DFT results

HSEsol run on P1 Te1 Y1 (P21/m) finished: calculated band gap = 0.00 eV
BEEF-vdW run on Pb2 Se3 Sn2 Te1 (Pmm2) (remark: doubtful: so small a gap may close between the k-points) finished: calculated band gap = 0.06 eV
DFT-LDA run on (100)-oriented ordered Hg0.2Zn0.8Te surface (Imm2), 8.7 Å film finished: calculated band gap = 1.64 eV
HSE12s run on N1 Nb1 Zr1 (P4/nmm) finished: calculated band gap = 0.00 eV
HSE06 hybrid DFT run on (001)-oriented Hf1 Po1 surface (Fm-3m), 5.9 Å film finished: calculated band gap = 0.00 eV
M06-HF run on RbSc5Te2Se6 (Cm) finished: calculated band gap = 6.45 eV
DFT-LDA run on Al2 Ga1 P1 Sb2 (Imm2) finished: calculated band gap = 0.37 eV
r2SCAN+D3(BJ) run on Se2 Sn1 Zn1 (P63mc), atomically thin sheet, 2 layers finished: calculated band gap = 0.75 eV
HISS run on (100)-oriented As1 Cu1 Se2 surface (Pna21), 7.6 Å film finished: calculated band gap = 1.25 eV
HSE06 hybrid DFT run on Al2SiTe (I-42d), (110) surface, 18.9 Å film finished: calculated band gap = 1.14 eV
HSE12 run on (11-20)-oriented Co2 Ni7 surface (P-31m), 6.4 Å film finished: calculated band gap = 0.00 eV
r2SCAN meta-GGA run on Pd2AsTe, (11-20) film, about 8 Å thick, with S for the outermost Te finished: calculated band gap = 0.00 eV
HSE06 hybrid DFT run on TiSi2 (P21/m) finished: calculated band gap = 0.00 eV; vs observed: TiSi2 (face-centred orthorhombic, Fddd): band gap 0 eV (a metal, no gap)
GGA-PBEsol run on Al2 Ca4 N1 (I41/amd) finished: calculated band gap = 0.00 eV
GGA-PBEsol run on (100)-oriented Co2 Sc2 Zn1 surface (Immm), 11.8 Å film finished: calculated band gap = 0.00 eV
HSE06 hybrid DFT run on TiPdAu2 (Pmmn) finished: calculated band gap = 0.00 eV